First-principles data

O vacancy with added H near the amorphous HfO₂/amorphous In₃GaZn₂O₈ interface, at a depth of 0.1 Å in amorphous HfO₂ from interface 1 | HSE06 (remark: one site in one model; a lower structure may be missing; the passivant doesn't stay bonded at the defect; binding against interstitial H probably comes from the glass's unlike sites, not an attraction; includes a wider rearrangement of the stack; not checked against measurements) | H dissociation energy to interstitial H 5.6 Å into a-HfO₂, EF at mid-gap of a-In₃GaZn₂O₈ 0.93 eV
O vacancy with added H near the amorphous HfO₂/amorphous InGaZnO₄ interface, at a depth of 5.7 Å in amorphous HfO₂ from interface 1 | HSE06 (remark: one site in one model; a lower structure may be missing; the passivant doesn't stay bonded at the defect; includes a wider rearrangement of the stack; not checked against measurements) | E_bind (> 0 if bound) relative to interstitial H 5.6 Å into amorphous HfO₂, EF at VBM (a-InGaZnO₄) 0.31 eV | hydrogen binding energy with respect to interstitial H 5.6 Å into amorphous HfO₂ (positive = bound), Fermi level at the conduction-band minimum of amorphous InGaZnO₄ 0.31 eV